Computed values

- Ti6Fe5Pt (space group Cmmm, #65): r²SCAN average net Bader charge per Ti atom 1.27 e, average net Bader charge per Fe atom -1.11 e, average net Bader charge per Pt atom -2.11 e
- SrMnSeO6 (space group P312, #149): r2SCAN+U average net Bader charge per Sr atom 1.72 e, average net Bader charge per Mn atom 2.01 e, average net Bader charge per Se atom 2.92 e, average net Bader charge per O atom -1.11 e